bare TiN(100) surface, reaction [C6H4N3]* + Mo(CO)6 → [C6H4N3]Mo(CO)5* + CO at a full inhibitor layer of benzotriazole (bound by benzotriazole → C6H4N3* + ½ H2; 5.0 per nm²), less one molecule per cell,, 1.78 nm² surface unit cell
functional: optB88-vdW//r²SCAN+rVV10
remark: not checked against measurements; from a constrained structure, not a true saddle
transition-state energy (relative to the separated reactants): 3.95 eV
activation barrier (from the adsorbed state): 4.46 eV

pristine W(110), reaction [C4H9S]* + Si(OH)(OtBu)3 → OH* + [C4H9S]Si(OtBu)3 (Si(OH)(OtBu)3 = tris(tert-butoxy)(hydroxy)silane) at a full inhibitor layer of butanethiol (bound by BuSH → C4H9S* + ½ H2; 6.1 per nm²), less one molecule per cell,, 1.48 nm² surface unit cell
functional: optB88-vdW//r²SCAN+rVV10
remark: not checked against measurements; a surface atom is drawn up, over an unknown barrier; an inhibitor lifts off the surface, over an unknown barrier; from a constrained structure, not a true saddle; the reference layer relaxed to a lower form
transition-state energy (relative to the separated reactants): 7.89 eV
activation barrier (from the adsorbed state): 8.90 eV

amorphous HfO2 film surface with an areal OH density of 6.7/nm², reaction O-H* + HfCl4 → O-HfCl3* + HCl at a full inhibitor layer of 1,3-dimethylimidazol-2-ylidene (bound by IMe + H* → C5H9N2*; 0.8 per nm²), 1.19 nm² surface unit cell
functional: HSE06-D3(BJ)//r²SCAN+rVV10
remark: not checked against measurements; from a constrained structure, not a true saddle; one patch of a glass that a learned potential made; the products lie above the transition state
transition-state energy (relative to the separated reactants): -2.02 eV
shift of the transition-state energy by the inhibitor (inhibited less uninhibited surface, each at its best site): -0.26 eV